Computed values

crystal; space group; case; functional; mean atomic volume [Å3/atom]
Pb2Ti4O9F2; C2/m, no. 12; +1% biaxial strain in the (010) plane; DFT (r2SCAN); 12.6
Pd2CuIn intermetallic; P4/mmm, no. 123; +1% biaxial strain in the (110) plane; PET-OMat-S (machine-learned potential); 15.9
Mg2TiO4 (magnesium titanium oxide); Imma, no. 74; -; hybrid DFT (HSE06); 10.7
PbSnMgSe3 (lead tin magnesium selenide); I4mm, no. 107; -; DFT (r2SCAN); 26.5
Ba2ScBiN6 (barium scandium bismuth nitride); P4/mmm, no. 123; -; DFT (PBEsol); 15.8
Ta5Ni intermetallic; P6_3/mmc, no. 194; -; MACE-MPA-0 (machine-learned potential); 17.2
Sc3CuPt intermetallic; P2/m, no. 10; -; PET-OMat-S (machine-learned potential); 20.3
Zr5Ru4In; P4/mmm; -; PET-OMat-S (machine-learned potential); 18.5